{"compound": "hydroxyl-covered wurtzite-type ZnO(0001) bearing 5.6 bridge-bonded OH groups per square nanometer", "system": "adsorbed product of the step O-H* + AlMe2(OiPr) → O-AlMe(OiPr)* + CH4, coverage 0.92 per nm²", "method": "r2SCAN on r2SCAN+rVV10 geometries", "remark": "the slab has an unscreened polarization field; the product may have lower forms", "E_vac(with adsorbate) − E_vac(without adsorbate) [eV]": 1.23}
{"compound": "hydroxylated (-111) face of monoclinic-phase HfO₂ bearing 2.3 terminal and 2.3 bridging OH groups per square nanometer", "system": "adsorbed product of the step O-H* + O-AlMe(OiPr)* → (O)2Al(OiPr)* + CH4 (earlier: AlMe2(OiPr) monomer binds at O-H and loses Me as CH4), coverage 0.76 per nm²", "method": "r2SCAN on r2SCAN+rVV10 geometries", "remark": "the product may have lower forms", "E_vac(with adsorbate) − E_vac(without adsorbate) [eV]": -0.23}
{"compound": "α-cristobalite SiO2(101) with 4.9 single silanols per nm²", "system": "adsorbed product of the step O-H* + SiMe(OMe)3 → O-SiMe(OMe)2* + MeOH, coverage 0.61 per nm²", "method": "r2SCAN on r2SCAN+rVV10 geometries", "remark": "the product may have lower forms", "E_vac(with adsorbate) − E_vac(without adsorbate) [eV]": -0.68}
{"compound": "bare (100)-oriented silicon surface with asymmetric dimers in a primitive (2×2) pattern", "system": "reacted WCl5 (split into Cl3W (on Si) and 2 × Cl (on Si)), coverage 0.85 per nm²", "method": "r2SCAN on r2SCAN+rVV10 geometries", "remark": "other products may be lower", "E_vac(with adsorbate) − E_vac(without adsorbate) [eV]": 0.17}
{"compound": "bare In0.5Ga0.5As(110)", "system": "intact adsorbed CO, coverage 0.69 per nm²", "method": "r2SCAN on r2SCAN+rVV10 geometries", "remark": "the alloy is an ordered stand-in", "E_vac(with adsorbate) − E_vac(without adsorbate) [eV]": -0.13}
{"compound": "bare α-Al₂O₃ (1-102) substrate", "system": "intact adsorbed aniline, coverage 0.82 per nm²", "method": "r2SCAN on r2SCAN+rVV10 geometries", "E_vac(with adsorbate) − E_vac(without adsorbate) [eV]": -0.77}
{"compound": "ZrO₂(-111) (monoclinic, hydroxylated, 2.3 terminal OH + 2.3 bridging OH + 2.3 H₂O per nm²)", "system": "adsorbed product of the step O-H* + SiH3(NiPr2) → O-SiH3* + HNiPr2, coverage 0.75 per nm²", "method": "r2SCAN on r2SCAN+rVV10 geometries", "remark": "the product may have lower forms", "E_vac(with adsorbate) − E_vac(without adsorbate) [eV]": 0.02}
{"compound": "β-Si3N4(0001) with 6.0 NH2 and 6.0 NH per nm²", "system": "intact adsorbed Ti(NMe2)4, coverage 0.67 per nm²", "method": "r2SCAN on r2SCAN+rVV10 geometries", "E_vac(with adsorbate) − E_vac(without adsorbate) [eV]": -0.08}
{"compound": "chlorinated rutile TiO2(110), with 2.6 terminal Cl and 2.6 bridging Cl per nm²", "system": "reacted F2 (split into 2 × F (on Ti)), coverage 0.87 per nm²", "method": "r2SCAN on r2SCAN+rVV10 geometries", "remark": "other products may be lower", "E_vac(with adsorbate) − E_vac(without adsorbate) [eV]": -0.10}